DFT results

Q: What does r²SCAN+D4 give for O substituting for N in BN in F-43m (1 in 27) (remark: doubtful)?
A: The total spin magnetic moment of the cell is 0.156 μB and the max. atomic spin moment m$_s$ is 0.007 μB.

Task: estimate the DFT-r2SCAN result for neutral antisite Hf on the Ti sublattice in Hf$_3$Ti$_2$Ga$_3$ in P6$_3$/mcm, hexagonal (32-atom supercell) (remark: doubtful).
Answer: total spin magnetic moment of the cell 6.355 μB and max. atomic spin moment m$_s$ 0.582 μB

Q: What does DFT-PBE give for a neutral O vacancy defect (next to 2 Al and 2 Co) in Co$_3$Al$_2$GeO$_8$ in Imm2, orthorhombic (28-atom supercell)?
A: The total spin magnetic moment of the cell is 2.204 μB and the max. atomic spin moment m$_s$ is 2.414 μB.

Q: What does DFT-PBE give for a neutral Te vacancy defect (site 4 of 4) in WMo$_3$Te$_8$ in P-6m2, hexagonal (36-atom supercell)?
A: The total spin magnetic moment of the cell is 1.981 μB and the max. atomic spin moment m$_s$ is 0.612 μB.

Q: What does DFT-r2SCAN give for a Si substitutional on As in B3 AlAs (substitution level 1/27) (remark: doubtful)?
A: The total spin magnetic moment of the cell is 0.247 μB and the max. atomic spin moment m$_s$ is 0.031 μB.

Q: What does PBE+D3 give for an Al substitutional on Si in GeSi$_2$O$_6$ in C2, monoclinic (doped with 25% aluminum)?
A: The total spin magnetic moment of the cell is 1 μB and the max. atomic spin moment m$_s$ is 0.279 μB.

Q: What does DFT-PBE give for a neutral As vacancy defect in Al$_4$P$_3$As in Amm2, orthorhombic (-1% biaxial strain in the (001) plane, 32-atom supercell)?
A: The total spin magnetic moment of the cell is 0.984 μB and the max. atomic spin moment m$_s$ is 0.060 μB.

Q: What does DFT-PBE give for a neutral Cl vacancy defect in CsCl in Cmmm, orthorhombic (-3% biaxial strain in the (110) plane, 32-atom supercell)?
A: The total spin magnetic moment of the cell is 1.003 μB and the max. atomic spin moment m$_s$ is 0.016 μB.